When a C atom (in CH3Al; bonded to 3 H and Al) of the adsorbed product of the step O-H* + O-AlMe2* → (O)2AlMe* + CH4 (earlier: AlMe3 monomer binds at O-H and loses Me as CH4) on amorphous SiO2 with 4.1 OH per nm² (coverage 0.69 per nm²) is calculated with HSE06 ΔSCF on r2SCAN+rVV10 geometries (remark: not checked against measurements; one small patch, and a learned potential made the glass; the surface is metastable, as it has a lower form; the product may have lower forms), the core-level C 1s binding-energy shift (relative to C bonded to 3 H and Al in gaseous AlMe3) is 0.72 eV.